crystal & space group & case & theory & remark & result \\
\hline
Si(100)-(2×1), with one OH and one H on each dimer, and every OH on the same side of the row & - & C atom (in C7H6O; bonded to H, O and C, and to Si of the surface) of reacted benzaldehyde (inserted into a surface Si-Si bond), coverage 0.85 per nm² & PBEsol ΔSCF on r²SCAN+rVV10 geometries & not checked against measurements; other products may be lower & core-level C 1s binding-energy shift (relative to C bonded to H, O and C in gaseous benzaldehyde) -2.79 eV \\
SiO$_2$ (amorphous, 4.1 surface OH per nm²) & - & C atom (in a molecule with no bond to the surface; bonded to 2 H, O and C; one of 4 alike) of intact adsorbed Si(OEt)4, surface coverage 0.69 nm⁻² & r²SCAN ΔSCF on r²SCAN+rVV10 geometries & not checked against measurements; one small patch, and a learned potential made the glass; the surface is metastable, as it has a lower form & core-level C 1s binding-energy shift (relative to C bonded to 2 H, O and C in gaseous Si(OEt)4) 0.21 eV; initial-state part of the C 1s shift (relative to C bonded to 2 H, O and C in gaseous Si(OEt)4) 0.75 eV; final-state (screening) part of the C 1s shift (relative to C bonded to 2 H, O and C in gaseous Si(OEt)4) -0.54 eV \\
bare Ir(111) & - & C atom (bonded to H, 2 C and Co; one of 5 alike) of intact adsorbed CoCp2, coverage 0.98 per nm² & r²SCAN ΔSCF on r²SCAN+rVV10 geometries & not checked against measurements; partly dissociated, with a bond stretched by over 18% & ΔE$_B$(C 1s) relative to C bound to 4 H in CH$_4$(g), with the adsorbate-free work function φ added to the Fermi-referenced E$_B$ -1.25 eV; initial-state C 1s binding energy shift (vs. C bound to 4 H in gaseous CH$_4$, work function of the adsorbate-free surface added) 2.78 eV; core-hole screening part of ΔE$_B$(C 1s) relative to C coordinated by 4 H in CH$_4$(g), with the adsorbate-free work function Φ added -4.03 eV \\
alpha-Al2O3 & R-3c & C on Al's site next to interstitial O, charge -1, atom: C with 3 O at 1.17 to 1.41 Å, part of the defect & r²SCAN ΔSCF & such values missed their lab check; less sure, as charge may have moved towards the hole & C 1s BE shift referenced to the carbon-on-aluminum defect with charge +1 -2.98 eV; final-state component of the C 1s CLS (vs. C_Al with q = +1) 0.01 eV \\
bare Mo(110) & - & C atom (bonded to 3 H and C; C-C 1.50 Å) of intact adsorbed acetone, coverage 0.89 per nm² & r²SCAN ΔSCF on r²SCAN+rVV10 geometries & not checked against measurements & core-level C 1s binding-energy shift (relative to C bonded to 3 H and C in gaseous acetone, after adding the adsorbate-free surface's work function) -1.81 eV; initial-state part of the C 1s shift (relative to C bonded to 3 H and C in gaseous acetone, after adding the adsorbate-free surface's work function) 1.03 eV; final-state (screening) part of the C 1s shift (relative to C bonded to 3 H and C in gaseous acetone, after adding the adsorbate-free surface's work function) -2.84 eV \\
clean ($\bar{1}$11) face of HfO$_2$ in the monoclinic phase & - & C atom (in C9H24HfN3; bonded to 2 H, N and C; one of 3 alike) of the adsorbed product of the step Hf(NEtMe)4 → Hf(NEtMe)3* + NEtMe*, surface coverage 0.76 nm⁻² & r²SCAN ΔSCF on r²SCAN+rVV10 geometries & not checked against measurements; the product may have lower forms & C 1s binding energy shift relative to C bonded to 2 H, N and C in gas-phase Hf(NEtMe)4 0.17 eV; initial-state part of the C 1s shift (relative to C bonded to 2 H, N and C in gaseous Hf(NEtMe)4) 1.11 eV; final-state (screening) part of the C 1s shift (relative to C bonded to 2 H, N and C in gaseous Hf(NEtMe)4) -0.94 eV \\
Ru(0001) (clean surface) & - & C atom (in C2H6Pt; bonded to 3 H and Pt; one of 2 alike) of reacted Pt(MeCp)Me3 (split into C2H6Pt (on Ru), C6H7 (on Ru) and CH3 (on Ru)), surface coverage 0.99 nm⁻² & RPBE ΔSCF on r²SCAN+rVV10 geometries & not checked against measurements; other products may be lower & C 1s binding energy plus the adsorbate-free surface's work function, minus the 1s binding energy of C bonded to 3 H and Pt in gas-phase Pt(MeCp)Me3 -0.98 eV \\
bare monoclinic ZrO2(-111) & - & C atom (in C5H7O2; bonded to H and 2 C) of reacted acetylacetone (enol) (split into C5H7O2 (on Zr) and H (on O)), coverage 0.75 per nm² & r²SCAN ΔSCF on r²SCAN+rVV10 geometries & not checked against measurements; other products may be lower & ΔE$_B$(C 1s) relative to gas-phase acacH (C bonded to H and 2 C) -0.76 eV; initial-state part of the C 1s shift (relative to C bonded to H and 2 C in gaseous Hacac) 0.55 eV; final-state (screening) part of the C 1s shift (relative to C bonded to H and 2 C in gaseous Hacac) -1.31 eV \\
β-Si$_3$N$_4$ (0001) with surface densities of 6.0 nm⁻² for NH$_2$ and 6.0 nm⁻² for NH & - & C atom (in CH2O; bonded to 2 H and O, and to N of the surface) of reacted HCHO (turned into CH4NO (with NH2 from the slab, on Si)), surface coverage 0.67 nm⁻² & PBEsol ΔSCF on r²SCAN+rVV10 geometries & not checked against measurements; other products may be lower & chemical shift of the carbon 1s binding energy relative to carbon bound to 2 H and O in HCHO vapour -3.29 eV \\
C & Fd-3m & N on C's site, charge +1, atom: C with 3 C at 1.54 Å and 1 N at 1.56 Å, 1.6 Å from the defect & HSE06 ΔSCF on r²SCAN geometries & such values missed their lab check & C 1s binding energy shift with respect to the pristine bulk 2.26 eV \\
bare TiN(100) & - & C atom (in C6H18N3Sn; bonded to 3 H and N; one of 6 alike) of reacted Sn(NMe2)4 (split into C6H18N3Sn (on Ti) and C2H6N (on Ti)), coverage 0.86 per nm² & RPBE ΔSCF on r²SCAN+rVV10 geometries & not checked against measurements; other products may be lower; the hole is probably overscreened in this small cell & C 1s core-level shift (CLS) from C bonded to 3 H and one N in the isolated Sn(NMe2)4 molecule, aligned to the vacuum level by adding the adsorbate-free slab's work function -2.13 eV \\
Si0.5Ge0.5(100)-(2×1), with one H on each dimer atom & - & C atom (in C4H12HfO4; bonded to 3 H and O; C-O 1.46 Å) of reacted Hf(OMe)4 (inserted into a surface Ge-Si bond), coverage 0.82 per nm² & HSE06 ΔSCF on r²SCAN+rVV10 geometries & not checked against measurements; one random arrangement of the alloy; other products may be lower; less sure, as electrons probably drifted into a level that the hole pulls down & C 1s binding energy shift relative to C bonded to 3 H and O in gas-phase Hf(OMe)4 -0.44 eV \\